ordered GaSe<sub>0.25</sub>S<sub>0.75</sub> [Imm2], neutral sulfur-on-selenium antisite defect (SSe), 32 atoms per supercell, pure elements as reference; SevenNet-0+D3(BJ) (machine-learned potential); formation energy: -0.3 eV
Li<sub>2</sub>Si [R-3m], neutral silicon-on-lithium antisite defect (SiLi) (13-fold site), Si-rich case, periodic cell with 24 atoms; revPBE (remark: doubtful: it includes the strain energy of another functional's geometry); formation energy: 0.5 eV
CaCu5 [P6/mmm], neutral Ca vacancy, 36-atom cell, Cu-rich; GGA-PBEsol; formation energy: 2.1 eV
BaSr<sub>2</sub>Ti<sub>3</sub>O<sub>9</sub> [P4/mmm], neutral strontium vacancy (VSr), 30 atoms per supercell, pure elements as reference; r²SCAN (remark: doubtful: the cell's symmetry or starting geometry may have kept it from a lower structure); formation energy: 9.8 eV